Task: estimate the PBEsol ΔSCF on r2SCAN+rVV10 geometries result for a surface N atom (bonded to 2 H, and to C of the adsorbate; 0.8 Å above the adsorbate-free surface's top heavy atom; one of 2 alike) beside reacted hexafluorobutadiene (turned into C4H4F6N2 (with H4N2 from the slab, on Si)) on NH₂/H-terminated Si(100)-(2×1) (one of each per dimer, all NH₂ on the same side of the dimer row) (at a coverage of 0.85/nm²) (remark: its lab check passed, but had no case like this; other products may be lower).
Answer: N 1s core-level binding energy (CLBE, from the surface's pre-adsorption vacuum level, aligned to one measured peak) 404.10 eV

Task: estimate the r2SCAN+rVV10 result for As substituting for Si at the coincidence interface of Pnma NiSi(010) with two sheets of graphene (solute substituted into the most highly compressed Si site, one per 1.13 nm², 4:21 surface cells matched, rotation angle 12.6°, graphene strains 2.4% and 1%) (remark: not checked against measurements; an idealized interface, with no sites tried inside the graphene).
Answer: segregation energy relative to a substitutional site in bulk NiSi (negative = favorable segregation) 0.10 eV

Q: What does HSE06 on r2SCAN geometries give for an O atom (bonded to 1 In, 1 Ga and 2 Zn; 3.05 Å from the defect) at interstitial H (charge -1; as H on metal; nearest metals Ga at 1.7 Å, In at 1.9 Å, In at 2.3 Å, Zn at 3.2 Å and Ga at 3.5 Å) in amorphous indium gallium zinc oxide with an atomic ratio of In:Ga:Zn = 3:1:2 (remark: such values missed their lab check; a learned potential made the glass; usually not the lowest form at this charge)?
A: The C_Q (e²qQ/h) of ¹⁷O is -2.29 MHz.

Task: estimate the HSE06 result for Vac(Si) in hafnium orthosilicate (space group I4₁/amd) (charge +2, spin 2, about Cs symmetry, nucleus: O with 1 Si at 1.86 Å and 2 Hf at 2.28 to 2.30 Å, 4.56 Å from the atom with the most spin, mean of 2 alike) (remark: a lower, rearranged state exists; the state is in doubt).
Answer: p-orbital spin population in the atom's PAW sphere 0.686 electrons